DFT results

As measured, BN (cubic, F-43m) has an electron affinity of -0.3 eV. We ran PBEsol on a 2D sheet of BN (space group No. 187) (3-layer) and found that its CBM depth below vacuum is 1.6 eV.
We ran PBEsol on a neutral In vacancy defect in Al2AsInP2 (space group No. 44) (30-site supercell) and found that its mean outward displacement of first-shell atoms from the defect site is -0.334 Å and its maximum host-atom displacement Δr_max is 0.621 Å.
When GeNi2Si(010) surface (space group No. 11) (5.1-Å-thick slab) is calculated with PBEsol, the electron work function is 4.6 eV.
We ran SevenNet-0 (machine-learned potential) on Cd3In2SiO8 (space group Cm) and found that its mean atomic volume is 14 Å³/atom.